Calculated properties

interstitial H near the interface of amorphous Al2O3 on amorphous In3GaZn2O8 (6.8 Å into the amorphous In3GaZn2O8 from interface 2, bonded to 1 O at charge +1, bonded to 1 In + 1 Zn at charge -1, Fermi level at the VBM of amorphous In3GaZn2O8, against H2 molecules) was studied in r2SCAN (remark: one site in one model; not checked against measurements), where its formation energy of the defect with charge q = +1 equals -2.64 eV and its formation energy of the defect with charge q = -1 equals 2.44 eV.
A neutral W vacancy in W2C (space group P-31m) (rich limits set by the pure elements or spontaneous vacancies, ignoring other compounds) was studied in RPBE on r2SCAN geometries (remark: not checked against measurements), where its defect formation energy (W-rich) equals 1.37 eV and its defect formation energy (C-rich) equals 1.31 eV.
Within HSE06, a-Ga-Zn-O (Ga:Zn = 2:1) containing an O_i defect (site forming a peroxide in charge state 0, one O bonded to Ga (1.89 Å) and Zn (2.22 Å), the other to Ga (1.86 Å) and Zn (2.05 Å), Fermi level at the CBM, relative to ½O2) (remark: a learned potential made the glass; not checked against measurements, and a related check on crystals missed; a single hole may be bound too weakly; one site in one model) is found to have a formation energy at charge -1 of -0.26 eV.
Within r2SCAN+rVV10//rev-vdW-DF2, CHC on Si-terminated hexagonal MoSi2(10-11) (remark: the same calculation in rev-vdW-DF2 missed its lab check) is found to have a formation energy (reference species: CH4(g), H2(g)) of 2.52 eV.
Within rev-vdW-DF2, CCHCHCCHC/Ru(10-11) (remark: this method missed its lab check) is found to have a formation energy (reference species: CH4(g), H2(g)) of 4.32 eV.
SiN(C(CH3)(NCH3))(CH3) on Si-terminated NiSi2(111) was studied in rev-vdW-DF2 (remark: this method missed its lab check), where its formation energy relative to CH4(g), NH3(g), SiH4(g) and H2(g) equals 3.23 eV.
Within RPBE//rev-vdW-DF2, Ir(C2H4) adsorbed on Al/Ir-terminated IrAl(110) (remark: the same calculation in rev-vdW-DF2 missed its lab check) is found to have a formation energy (reference species: Ir(s), CH4(g), H2(g)) of 2.54 eV.
Within HSE06, a-In-Zn-O (In:Zn = 5:1) containing an H_i defect (mean over 4 sites with 1 In + 1 Zn around the site, Fermi level at the conduction band minimum, against ½H2) (remark: a learned potential made the glass; not checked against measurements) is found to have a formation energy of the defect with charge -1 (non-hydride configurations excluded at charge -1) of 1.58 eV.
Within optB88-vdW//rev-vdW-DF2, SiCl3 adsorbed on Si-terminated PtSi(011) (axes b < a < c) (remark: the same calculation in rev-vdW-DF2 missed its lab check) is found to have a formation energy E_f with respect to gaseous HCl, SiH4 and H2 of -3.63 eV.
Ir(CH2CHCCH2)/Ir(111) was studied in r2SCAN+rVV10//rev-vdW-DF2 (remark: the same calculation in rev-vdW-DF2 missed its lab check), where its formation energy (reference species: Ir(s), CH4(g), H2(g)) equals 4.74 eV.
Within RPBE//rev-vdW-DF2, the SiH2CH3/TiSi(210) adsorption system (Si-terminated surface, crystal axes chosen so that b < c < a) (remark: the same calculation in rev-vdW-DF2 missed its lab check) is found to have a formation energy E_f with respect to gaseous CH4, SiH4 and H2 of -0.09 eV.
Within HISS, amorphous InGaZnO4 (quenching rate = 3 K/ps) with one O atom replaced by N (O site, bond lengths before defect formation: 1.87 Å to Ga, 2.06 Å to Zn, 2.12 Å to In, ε_F at CBM, vs. ½N2 and ½O2) (remark: a learned potential made the glass; not checked against measurements, and a related check on crystals missed; one site in one model) is found to have a formation energy at charge +1 of 6.09 eV and a formation energy at charge -1 of 3.08 eV.